Within CCSD(T)//ωB97X-D3(BJ), the formation of the CH₂⁺/NH₂⁻ ion pair in electron collisions with free CH₂NH₂ molecules (parent molecule: aminomethyl radical) (remark: not checked against measurements) is found to have a thermochemical threshold energy at 0 K of 13.90 eV.